First-principles data

Nb4FeBi2 (I4/mcm) by DFT-r2SCAN → total magnetic moment per atom 0.00 μ_B/atom
Cr3Mo2V (Cmmm) by DFT-r2SCAN → total magnetic moment per atom 0.13 μ_B/atom
Sr2RuCu3Ge4 (P-4m2) by DFT-r2SCAN → total magnetic moment per atom 0.00 μ_B/atom
EuBaCl2F2 (P4mm) by DFT-r2SCAN → total magnetic moment per atom 1.17 μ_B/atom
Ru4YLa (R3m) by DFT-r2SCAN → total magnetic moment per atom 0.00 μ_B/atom
MoHg2F5 (C2/m) by r²SCAN+U → total magnetic moment per atom 0.00 μ_B/atom
La2RbBr6 (C2/m) by r²SCAN+rVV10 → total magnetic moment per atom 0.00 μ_B/atom
Fe3Ta5 (P6_3/mcm) by DFT-r2SCAN → total magnetic moment per atom 0.00 μ_B/atom